Calculated properties

α-alumina, La–Mg complex (La$_{Al}$–Mg$_{Al}$), charge 0, spin 1/2, about C1 symmetry, nucleus: Al with 6 O at 1.79 to 2.00 Å, 1.97 Å from the atom with the most spin by HSE06 (remark: the isotropic part lacks core polarization) => principal ²⁷Al hyperfine coupling of smallest magnitude -13.2 MHz, intermediate-magnitude principal component of A(²⁷Al) -14.6 MHz, largest-magnitude principal value of the ²⁷Al hyperfine tensor -15.4 MHz
wurtzite AlN in P63mc, Ge on Al's site next to Mg on Al's site, charge +1, spin 1/2, about Cs symmetry, nucleus: Al with 4 N at 1.87 to 1.91 Å, 1.91 Å from the atom with the most spin, mean of 2 alike by HSE06 (remark: the isotropic part lacks core polarization) => principal ²⁷Al hyperfine coupling of smallest magnitude -24.1 MHz, intermediate-magnitude principal component of A(²⁷Al) -26.6 MHz, largest-magnitude principal value of the ²⁷Al hyperfine tensor -27.6 MHz